ωB97M-V/SMD//B3LYP-D4 run on aqueous oxidation of the Si-Ge bond of Si(OH)2-Ge on an edge of a ten-atom cage cut from silicon and capped with H, as on a (100) face, with Si elsewhere (a cluster model of SiGe) by peracetic acid, 3 further explicit waters, etchant at 1 mol/L, multistep oxidation (remark: this method missed its lab check; ωB97M-V's barriers for Ge and SiGe are far above those from measured etch rates) finished: electronic part (gas phase) of the Gibbs activation barrier at 25 °C = -14.0 kJ/mol, implicit solvation contribution to the free energy barrier at 25 °C = 11.9 kJ/mol, zero-point correction to the Gibbs free energy barrier at 25 °C = 8.9 kJ/mol, thermal enthalpy contribution to the Gibbs free energy of activation at 25 °C = -4.7 kJ/mol, ΔG‡ − ΔH‡ at 25 °C (entropic term, −TΔS‡) = 68.6 kJ/mol
ωB97M-V/SMD//B3LYP-D4 run on the aqueous cleavage of the Si-N bond of Si(NH2)2F-NHSiH3 (a cluster model of silicon nitride) by HCl, 3 further explicit waters, etchant at 1 mol/L, its parts already together, associative path (remark: this method missed its lab check; probably overstates the barrier, as another protonated group would leave first; another of the molecules may react from a side branch more easily; ωB97M-V's Si-N barriers are far below those from measured etch rates) finished: electronic part (gas phase) of the Gibbs activation barrier at 25 °C = 32.4 kJ/mol, implicit solvation contribution to the free energy barrier at 25 °C = 42.4 kJ/mol, zero-point correction to the Gibbs free energy barrier at 25 °C = -3.4 kJ/mol, thermal enthalpy contribution to the Gibbs free energy of activation at 25 °C = -2.0 kJ/mol, ΔG‡ − ΔH‡ at 25 °C (entropic term, −TΔS‡) = 3.9 kJ/mol
ωB97M-V/SMD//B3LYP-D4 run on OH⁻ attack on an In(OH)2(H2O)-OIn(OH)2(H2O) cluster representing In2O3 with In–O bond rupture in aqueous medium, 3 further explicit waters, etchant at 1 mol/L, hydrolysis (remark: this method missed its lab check; the metal has fewer neighbors than in many solids, so may react far more easily than its film; the metal may hold too few waters; ωB97M-V's barriers on metals are below measured ones; forms with a further bridge, which can be much lower, were left out) finished: electronic part (gas phase) of the Gibbs activation barrier at 25 °C = 0.2 kJ/mol, implicit solvation contribution to the free energy barrier at 25 °C = 34.7 kJ/mol, zero-point correction to the Gibbs free energy barrier at 25 °C = -0.8 kJ/mol, thermal enthalpy contribution to the Gibbs free energy of activation at 25 °C = -1.2 kJ/mol, ΔG‡ − ΔH‡ at 25 °C (entropic term, −TΔS‡) = -0.2 kJ/mol
ωB97M-V/SMD//B3LYP-D4 run on OH⁻ attack on a Si(OSiH3)F2-OSiH3 cluster representing SiO2 with Si–O bond rupture in aqueous medium, no further explicit waters, etchant at 1 mol/L, associative path (remark: this method missed its lab check; with so few waters the barrier may be far off) finished: electronic part (gas phase) of the Gibbs activation barrier at 25 °C = 42.0 kJ/mol, implicit solvation contribution to the free energy barrier at 25 °C = 34.9 kJ/mol, zero-point correction to the Gibbs free energy barrier at 25 °C = -4.6 kJ/mol, thermal enthalpy contribution to the Gibbs free energy of activation at 25 °C = -0.5 kJ/mol, ΔG‡ − ΔH‡ at 25 °C (entropic term, −TΔS‡) = -0.1 kJ/mol